## pristine Ru(0001), reaction [C4H7O2]* + Hf(NMe2)4 → NMe2* + [C4H7O2]Hf(NMe2)3* (Hf(NMe2)4 = tetrakis(dimethylamido)hafnium) at a full inhibitor layer of butanoic acid (bound by nPrCOOH → C4H7O2* + ½ H2; 6.3 per nm²), less one molecule per cell,, cell footprint 1.57 nm², gas pressure set to 10 Pa
transition-state theory on rev-vdW-DF2//r2SCAN+rVV10 results
remark: not checked against measurements; from a constrained structure, not a true saddle; the final products' energy is unknown; with estimated vibrations
lg(r_net / s⁻¹) per site, competing pathways excluded, T = 150 °C: -74.9
lg(r_net / s⁻¹) per site, competing pathways excluded, T = 250 °C: -61.9
lg(r_net / s⁻¹) per site, competing pathways excluded, T = 350 °C: -53.0

## InAs in F-43m, As vacancy at the antiphase boundary on (110), translated along the interface relative to the ideal geometry, total charge +1
DFT (r2SCAN) results
remark: not checked against measurements; the reference site may not be converged
segregation energy at the site closest to the fault plane (negative = bound): -0.717 eV

## InGaZnO4 in P2/m, F_{i}, cation-ordered cell, M = 2 μB at charge +1, M = 1 μB at charge 0, metastable structure in charge state 0
HISS results
remark: the same atoms are lower as another defect; this method missed its lab check
donor level (+1/0) above Ev: 0.90 eV
donor level (+1/0) below Ec: 3.14 eV

## 4H-SiC in P63mc, F_{C}–Va_{Si}, 4H polytype, charge 0, spin 1/2, on the hexagonal site of C and the quasi-cubic site of Si, about C1 symmetry, nucleus: C with 4 Si at 1.87 to 1.90 Å, 2.93 Å from the atom with the most spin
hybrid DFT (HSE06) results
¹³C isotropic hyperfine parameter a_iso: 15.4 MHz
b(¹³C) (where A∥ = a + 2b): 3.12 MHz
Voronoi spin population of the atom: 0.028 electrons
atomic s spin population ρs (PAW sphere): 0.003 electrons
p-projected spin magnetization within the atom's PAW sphere: 0.016 electrons

## hexagonal wurtzite GaN with 4.17% anion-site P doping, no external stress, supercell composition Ga48P2N46, one polar domain
hybrid DFT (HSE06) results
remark: not checked against measurements
33 component of the piezoelectric stress tensor e: 0.73 C/m²
31 component of the piezoelectric stress tensor e: -0.37 C/m²
15 component of the piezoelectric stress tensor e: -0.27 C/m²
substrate-clamped piezoelectric coefficient (e31,f): -0.55 C/m²

## the reaction CH2CH(CH2)O* → CH2CHCH2* + O* on Ir(111)
optB88-vdW//rev-vdW-DF2 results
remark: not checked against measurements
energy change of the surface reaction, each species adsorbed on its own: -0.37 eV

## amorphous 3:1:1 indium-gallium-zinc oxide, In atom (bonded to 6 O; 3.77 Å from the defect) at an O vacancy holding two H (charge 0; as two H on metals; the missing O was bonded to 3 In; nearest metals In at 2.0 Å, In at 2.2 Å, In at 2.5 Å, Zn at 2.6 Å and In at 3.6 Å)
DFT (r2SCAN) results
remark: such values missed their lab check, which had only other elements; a learned potential made the glass
C_Q (e²qQ/h) of ¹¹⁵In: -331 MHz
asymmetry parameter η of the electric field gradient tensor: 0.12

## PH(ad) → H(ad) + P(ad) on PtSi(011) (Si termination, b < a < c)
r2SCAN+rVV10//rev-vdW-DF2 results
remark: not checked against measurements
energy change of the surface reaction, each species adsorbed on its own: -0.30 eV

## (11-20)-oriented α-AlF3, ligand transfer F* + HCl → Cl* + HF, which hands Cl to a top Al atom (originally bonded to 5 F), surface area of 1.39 nm² per cell
rev-vdW-DF2//r2SCAN+rVV10 results
remark: r2SCAN+rVV10 missed its lab check on barriers; a lower path may exist
intrinsic activation energy (relative to the adsorbed reactant): 0.45 eV
energy of the transition state relative to the isolated reactants: -0.25 eV
activation energy of the reverse reaction, measured from the adsorbed products: 0.58 eV
overall barrier including desorption (largest rise from any state to a later one): 1.11 eV

## monoclinic HfO2 in P21/c, Ti on Hf's site next to a vacancy of O, charge -2, spin 1, on the O site with 4 Hf at a mean 2.20 Å, about C1 symmetry, nucleus: O with 2 Hf at 1.98 to 2.06 Å and 1 Ti at 2.13 Å, 2.13 Å from the atom with the most spin
DD-PBE0 on HSE06 geometries results
a_iso(¹⁷O): 2.13 MHz
uniaxial hyperfine constant b of the oxygen-17 nucleus (A∥ = a + 2b): -0.55 MHz
eQV_zz/h at the ¹⁷O nucleus: -0.26 MHz
Voronoi spin population of the atom: 0.025 electrons

## the transition state of the gas-phase reaction Mo(MeCp)(CO)2(NO) + Si(NH2)4 → Mo(NH2)(CO)2(NO) + Si(NH2)3(cyclo[C(CH3)CHCHCHCH]), singlet path, step 1 of 2; second reactant: a molecular model of an amino group; surface modeled: silicon nitride
ωB97X-D3(BJ) results
remark: another of the model's groups binds in the highest saddle, which may lie too low
imaginary frequency ν‡ (absolute value): 110 1/cm
Mo–N bond length (additional bond between the reactants): 2.26 Å
MBO of the extra Mo–N bond between the two reactants: 0.45
net Hirshfeld charge on the first reactant moiety: 0.02 e

## 180° wall between polar domains on the (11-20) plane of wurtzite BeO, inversion domain boundary of armchair type, -2% equibiaxial strain ⊥ c
r2SCAN+rVV10 results
lav(Be), domain interior: 1.624 Å
lav(Be), domain wall: 1.616 Å
mean bond length lav of Be at the top of the barrier to domain-wall motion: 1.613 Å

## dissociation of gaseous AlCl2⁺ into AlCl and Cl⁺
ωB97M-V//ωB97X-D3(BJ) results
remark: not checked against measurements
D(0 K): 8.09 eV

## first transition state in the aqueous cleavage of the Si-O bond of Si(OH)3-OGa(OH)2(H2O) (a cluster model of a silicate of Ga) by HF2⁻, 3 further explicit waters, etchant at 1 mol/L, associative path; at this point: Si-F forms
B3LYP-D4/C-PCM results
internuclear distance of the scissile Si–O bond to the leaving group: 1.622 Å
imaginary frequency (absolute value): 162 1/cm
incipient Si–F bond length: 2.134 Å
angle between the incoming and leaving groups at the reaction center: 85 °

## reaction Sc(Me-amd)3(g) + 3 [Al(CH3)2Cl]2(g) → Al3Sc(s) + 3 Al(CH3)Cl2(g) + 3 CH3CHNCH3(g) + 9/2 C2H4(g) + 3 HCN(g) + 6 H2(g), Me-amd: N,N'-dimethylacetamidinate
ωB97M(2) with measured sublimation enthalpies and rev-vdW-DF2's formation energy of the solid results
remark: the same calculation in ωB97M-V missed its lab check
enthalpy change of the reaction at 298 K: 16.17 eV

## amorphous In-Ga-Zn oxide (In:Ga:Zn = 2:1:1), Ga atom (neighbours O at 1.86, 1.91, 1.95, 1.97 and 2.02 Å; H at 1.90 Å; nearest metal Zn at 2.86 Å; 1.9 Å from the defect) at interstitial H (charge 0; as H on metal; nearest metals Ga at 1.9 Å, Zn at 2.6 Å, Ga at 2.7 Å, Ga at 2.8 Å and In at 2.9 Å)
LAK on r2SCAN geometries results
remark: a learned potential made the glass; the isotropic part lacks core polarization; this form is never the stable one in HSE06
Ga-69 isotropic HFCC: -229 MHz
⁶⁹Ga principal hyperfine coupling (smallest in magnitude): -206 MHz
principal value of A(⁶⁹Ga) with the second-largest magnitude: -239 MHz
largest-magnitude ⁶⁹Ga A-tensor principal component: -241 MHz

## ZnCl2_ads on nickel (111)
rev-vdW-DF2 results
remark: this method missed its lab check; some starts fell apart, so it may be short-lived
ΔE_ads (negative for stable adsorption): -1.69 eV
reaction energy of formation from solid zinc, gaseous HCl and gaseous H2: -2.48 eV

## (0001) surface of wurtzite CoO bearing 5.7 bridging OH groups per square nanometre, representing cobalt native oxide, reaction OH* + H2 → H* + H2O, cell footprint 1.40 nm², gas pressure set to 10 Pa
transition-state theory on r2SCAN+rVV10 results
remark: this method missed its lab check on barriers; with estimated vibrations
log₁₀ of the Arrhenius prefactor for the surface reaction starting from the adsorbed state, in s⁻¹, at 250 °C: 12.0
log10[k(250 °C)/s⁻¹] for the adsorbed precursor state reacting: 8.2

## regular Hf-O bond near the a-HfO2/a-In2O3 interface, 1.5 Å into the amorphous HfO2 from interface 2, total charge 0, reaction: Hf-O + H2O → Hf-OH + H-O
hybrid DFT (HSE06) results
remark: one path at one site in one model; the bonds that change differ from those named; not checked against measurements
forward energy barrier: 0.86 eV
ETS − EFS: 0.30 eV
reaction energy, ΔE: 0.56 eV

## scission of SiClI* into SiI* and Cl* on the (100) face of the δ phase of Ni2Si terminated by Ni (axes b < a < c)
harmonic transition-state theory on rev-vdW-DF2 results
remark: this method missed its lab check on barriers; an adsorbate has partly split
log10 of the forward rate coefficient in s⁻¹ at 200 °C: 4.8
log10 of the forward rate coefficient in s⁻¹ at 300 °C: 6.1
log10 of the forward rate coefficient in s⁻¹ at 400 °C: 7.0

## Ag in Fm-3m, Au on Ag's site at the intrinsic stacking fault on (111)
RPBE on rescaled r2SCAN geometries (VASP) results
remark: not checked against measurements
segregation energy at the site closest to the fault plane (negative = bound): 0.003 eV
ΔE_seg (most favorable site near the fault, negative = segregation favored): 0.000 eV

## V_Ti in a-Ti38B25N37, averaged over sites
PBEsol on r2SCAN geometries results
remark: not checked against measurements; a learned potential made the glass; sites were chosen for an easy hop of the host's atom
Em (adjacent Ti atom into the vacancy): 1.24 eV

## single Pd atom on freestanding pristine monolayer 1H-TaS2, transition-state structure for through-plane migration across the sheet
rev-vdW-DF2 results
energy penalty for distorting the sheet: 4.38 eV

## isolated Be⁰–F⁰ atom pair, lowest-energy state found, separate α and β spatial orbitals
scalar-relativistic r2SCAN results
net number of unpaired spins at a separation of 0.25 Å: 1
net number of unpaired spins at a separation of 0.3 Å: 1
net number of unpaired spins at a separation of 0.35 Å: 1
net number of unpaired spins at a separation of 0.4 Å: 1
net number of unpaired spins at a separation of 0.45 Å: 1
net number of unpaired spins at a separation of 0.5 Å: 1

## inward diffusion of N at the Rh(100) surface, 1.7 N atoms/nm², from its most stable site on the surface to that up to 2.15 Å deep
RPBE + harmonic transition-state theory on rescaled rev-vdW-DF2 geometries and vibrations results
lg(k/s⁻¹) at 200 °C: -4.3
lg(k/s⁻¹) at 300 °C: -1.4
lg(k/s⁻¹) at 400 °C: 0.7

## gas-phase reaction TeHEt → Te + C2H6
ωB97M-V//PBE0-D3(BJ) results
remark: not checked against measurements; the products need a change of spin
ΔH‡_298K for a single step: 160.6 kJ/mol
Gibbs free energy of activation at 298 K and 1 bar (one step): 161 kJ/mol
Gibbs free energy of activation at 500 K and 1 bar (one step): 162 kJ/mol
Gibbs free energy of activation at 700 K and 1 bar (one step): 163 kJ/mol

## amorphous 5:1:3 indium-gallium-zinc oxide, In atom (neighbours O at 2.08, 2.09, 2.11, 2.22 and 2.34 Å; nearest metal Ga at 3.13 Å; 2.48 Å from the defect) at an O vacancy (charge +1; the missing O was bonded to 3 In and 1 Zn; nearest metals Zn at 1.8 Å, In at 2.2 Å, In at 2.3 Å, In at 2.5 Å and In at 3.6 Å)
HSE06 on r2SCAN geometries results
remark: not checked against measurements; a learned potential made the glass; it may ionize in a larger cell; this method's Ga and In couplings were 30 to 70% too small in two measured radicals; the isotropic part lacks core polarization; this form is never the stable one in HSE06
isotropic hyperfine constant A_iso of ¹¹⁵In: 123 MHz
principal ¹¹⁵In hyperfine coupling constant of least magnitude: 120 MHz
principal hyperfine parameter Aii of ¹¹⁵In (second largest in magnitude): 120 MHz
principal hyperfine parameter Aii of ¹¹⁵In (largest in magnitude): 129 MHz

## wurtzite AlN with La on 8.33% of the cation sites, (0001) film at -3% biaxial strain, one quasi-random Al44La4N48 cell, uniform polarization reversal through the layered hexagonal structure
DFT (LDA) results
remark: the same calculation in r2SCAN+rVV10 missed its lab check; real films switch at far lower fields
homogeneous-switching coercive field from the path's steepest slope, forward: 59.3 MV/cm
intrinsic coercive field from the maximum slope of the switching path, backward: 56.6 MV/cm

## P substituting for one W atom at a depth of 5.1 Å in Si-terminated tetragonal WSi2(112)
rev-vdW-DF2 results
remark: this method missed its lab check on pure metals
substitution energy of P for W (P referenced to gas-phase PH3 minus 3/2 H2, W to solid W): 3.54 eV

## amorphous Al2O3 surface with OH at an areal density of 7.2 nm⁻², F atom (bonded to 2 Al of the surface) of reacted XeF2 (split into Xe (with no bond to the surface) and 2 × F (on Al)), coverage 0.90 × 10¹⁴ cm⁻²
PBEsol ΔSCF on r2SCAN+rVV10 geometries results
remark: not checked against measurements; one small patch, and a learned potential made the glass; the surface is metastable, as it has a lower form; other products may be lower
ΔBE(F 1s) vs. F bonded to Xe in XeF2(g): -1.48 eV

## clean NiAl(110), MoCl5 adsorbed on a full inhibitor layer of aniline (bound by aniline → C6H6N* + ½ H2; 4.3 per nm²), A = 0.92 nm² per cell
rev-vdW-DF2//r2SCAN+rVV10 results
remark: not checked against measurements; the adsorbed precursor is ionized, so this holds only at about one per cell
adsorption energy for molecular (undissociated) adsorption, negative if favorable: -0.75 eV

## Ta ad-cluster of 2 atoms on a freestanding MoS2 sheet one layer thick, lacking one in 16 of its top S atoms, lowest-energy geometry found, no chemical reaction with the support
DFT (PBEsol) results
remark: the same calculation in r2SCAN+rVV10 missed its lab check; each separated part has a vacancy of its own; rests on an intact structure that is metastable against reacting with the surface; the program warned about an electronic state; the flat form isn't level
Eb = [n E_adatom/slab − E_cluster/slab − (n − 1) E_slab]/n: -0.37 eV
energy required to detach a single atom from the cluster onto the bare surface as an isolated adatom: -0.74 eV